amorphous GeSe2, reaction Ge-Se + H2 → Ge-H + H-Se of one molecule with one Ge-Se bond, at one 2.36 Å bond picked as typical, with the attacked Ge bonded to 4 Se, and the leaving Se to 2 Ge at an angle of 102° to the bond, with the molecule beside it, before it reacts by r²SCAN+rVV10 (remark: a learned potential made the glass) => leaving-group distance d(Ge–Se_lg) at the attacked Ge 2.37 Å, distance between the attacked Ge and the attacking H of the molecule 3.17 Å, distance between the attacking H of the molecule and the transferred H 0.75 Å, d(Se_leaving–H_transferred) 2.89 Å